Within r²SCAN+rVV10, the terbium manganese bromide Tb7MnBr12 (space group R-3) is found to have an enthalpy of formation of -1.74 eV atom⁻¹.

ZrFePt6 (space group P4/mmm) was studied in r2SCAN meta-GGA, where its enthalpy of formation equals -0.71 eV atom⁻¹.

Within r2SCAN meta-GGA, Na2HfGe2O7 (space group P-1) is found to have an enthalpy of formation of -2.40 eV atom⁻¹.

the Ti-Ni-Cu compound Ti2NiCu (space group P4/mmm) was studied in r2SCAN meta-GGA, where its enthalpy of formation equals -0.20 eV atom⁻¹.

GeN4H10F6 (space group P2_1/c) was studied in r²SCAN+rVV10, where its enthalpy of formation equals -1.18 eV atom⁻¹.

Within r2SCAN meta-GGA, the La-Pt-Ag compound LaPtAg (space group Pmma) is found to have an enthalpy of formation of -0.78 eV atom⁻¹.

Within r²SCAN+rVV10, C8H22N8NiO10 (space group P-1) is found to have an enthalpy of formation of -0.62 eV atom⁻¹.

Ag4Au5Al (space group P4/mmm) was studied in r2SCAN meta-GGA, where its enthalpy of formation equals -0.14 eV atom⁻¹.

Within r2SCAN meta-GGA, Cs4CaPu3O12 (space group Im-3m) is found to have an enthalpy of formation of -2.58 eV atom⁻¹.

Within r2SCAN meta-GGA, the Pd-Cu-Au compound Pd5Cu2Au5 (space group C2/m) is found to have an enthalpy of formation of -0.10 eV atom⁻¹.

the Sr-Pt-Au compound Sr3Pt8Au (space group R3m) was studied in r2SCAN meta-GGA, where its enthalpy of formation equals -0.74 eV atom⁻¹.

the Fe-Rh-In compound Fe4Rh5In (space group P4/mmm) was studied in r2SCAN meta-GGA, where its enthalpy of formation equals -0.29 eV atom⁻¹.

IrPt2Zn6 (space group C2/m) was studied in r2SCAN meta-GGA, where its enthalpy of formation equals -0.37 eV atom⁻¹.

Sr2MoO5 (space group C2/m) was studied in r2SCAN meta-GGA, where its enthalpy of formation equals -2.74 eV atom⁻¹.

Within r²SCAN+rVV10, (NH4)2Cd3(SO4)3(OH)2·2H2O (space group Cmc2_1) is found to have an enthalpy of formation of -1.20 eV atom⁻¹.

the sodium copper chromium fluoride Na2CuCrF7 (space group Pnma) was studied in r²SCAN+U, where its enthalpy of formation equals -2.75 eV atom⁻¹.